Ti at the Σ3 (112) symmetric tilt boundary with a [1-10] tilt axis in fcc iridium, occupying Ir lattice sites, 2.76 solutes per nm² by r2SCAN + Landauer transport (remark: this method missed its lab check on pure metals' clean boundaries; the solute hardly binds there; the solute's site lies off the boundary plane; may not be converged) -> change in specific resistance relative to the clean grain boundary 0.144 fΩ m², RA 0.719 fΩ m², electron reflection coefficient R (mean) 59.0 %, Landauer conductance per unit area 0.8209 ×10¹⁵ S/m²
Σ5 (310)[001] symmetric tilt grain boundary of Cu3Au-type Al3Sc with substitutional Co on Sc sites, solute coverage 0.95 atoms/nm² by LAK + Landauer transport (remark: the same calculation in r2SCAN missed its lab check on pure metals' clean boundaries; may not be converged) -> change in specific resistance relative to the clean grain boundary 0.32 fΩ m², RA 2.13 fΩ m², electron reflection coefficient R (mean) 55.2 %, Landauer conductance per unit area 0.2590 ×10¹⁵ S/m²
B in the Σ17 (410)[001] symmetrical tilt grain boundary of fcc Cu, interstitial segregant, 3.79 atoms/nm² of boundary by LAK + Landauer transport (remark: the same calculation in r2SCAN missed its lab check on pure metals' clean boundaries; may not be converged) -> change in specific resistance relative to the clean grain boundary 0.186 fΩ m², RA 0.319 fΩ m², electron reflection coefficient R (mean) 26.5 %, Landauer conductance per unit area 0.8317 ×10¹⁵ S/m²
Zn solute at the Σ9 (114)[1-10] STGB in bcc W, occupying W lattice sites, 4.69 solutes per nm² by r2SCAN + Landauer transport (remark: this method missed its lab check on pure metals' clean boundaries; may not be converged) -> change in specific resistance relative to the clean grain boundary 0.45 fΩ m², RA 1.77 fΩ m², electron reflection coefficient R (mean) 60.7 %, Landauer conductance per unit area 0.3422 ×10¹⁵ S/m²
Cu on the Si site at the Σ3 (112)[1-10] symmetric tilt GB in CaF₂-type CoSi2, solute coverage 0.96 atoms/nm² by LAK + Landauer transport (remark: the same calculation in r2SCAN missed its lab check on pure metals' clean boundaries; may not be converged) -> change in specific resistance relative to the clean grain boundary 0.060 fΩ m², RA 1.86 fΩ m², electron reflection coefficient R (mean) 60.0 %, Landauer conductance per unit area 0.3225 ×10¹⁵ S/m²
Zn at the Σ3 (112)[1-10] symmetric tilt grain boundary in fcc Rh, substituting for Rh, 5.65 solute atoms per nm² by LAK + Landauer transport (remark: the same calculation in r2SCAN missed its lab check on pure metals' clean boundaries; may not be converged) -> change in specific resistance relative to the clean grain boundary 0.185 fΩ m², RA 0.532 fΩ m², electron reflection coefficient R (mean) 55.4 %, Landauer conductance per unit area 1.041 ×10¹⁵ S/m²
Mg at the Σ5 (310)[001] symmetric tilt grain boundary in fcc Al, occupying Al lattice sites, 0.99 solutes per nm² by LAK + Landauer transport (remark: the same calculation in r2SCAN missed its lab check on pure metals' clean boundaries; may not be converged) -> change in specific resistance relative to the clean grain boundary 0.029 fΩ m², RA 0.379 fΩ m², electron reflection coefficient R (mean) 34.8 %, Landauer conductance per unit area 0.9185 ×10¹⁵ S/m²
Zn substituting for Ti at the (113) twin boundary in C54 TiSi2, 2.79 solute atoms per nm², with a the shortest axis and c the longest by PBEsol + Landauer transport (remark: the same calculation in r2SCAN missed its lab check on pure metals' clean boundaries; may not be converged) -> change in specific resistance relative to the clean grain boundary 0.24 fΩ m², RA 1.89 fΩ m², electron reflection coefficient R (mean) 53.2 %, Landauer conductance per unit area 0.2807 ×10¹⁵ S/m²
Σ5 (001) twist bicrystal of bcc Mo with Ag at the interface, occupying Mo lattice sites, 2.01 solutes per nm² by r2SCAN + Landauer transport (remark: this method missed its lab check on pure metals' clean boundaries; may not be converged) -> change in specific resistance relative to the clean grain boundary 0.16 fΩ m², RA 1.27 fΩ m², electron reflection coefficient R (mean) 61.1 %, Landauer conductance per unit area 0.4801 ×10¹⁵ S/m²
Mo substituting for Al at the Σ9 (221)[1-10] symmetric tilt grain boundary in CsCl-type NiAl, 4.06 solute atoms per nm² by r2SCAN + Landauer transport (remark: this method missed its lab check on pure metals' clean boundaries; a lower structure may exist; may not be converged) -> change in specific resistance relative to the clean grain boundary 0.54 fΩ m², RA 1.65 fΩ m², electron reflection coefficient R (mean) 63.6 %, Landauer conductance per unit area 0.3856 ×10¹⁵ S/m²
Ti substituting for Al at the Σ5 (310)[001] symmetric tilt grain boundary in θ-CuAl2, solute coverage 1.1 atoms/nm² by PBEsol + Landauer transport (remark: the same calculation in r2SCAN missed its lab check on pure metals' clean boundaries; may include another fault beside the boundary; may not be converged) -> change in specific resistance relative to the clean grain boundary 0.176 fΩ m², RA 0.623 fΩ m², electron reflection coefficient R (mean) 37.3 %, Landauer conductance per unit area 0.5993 ×10¹⁵ S/m²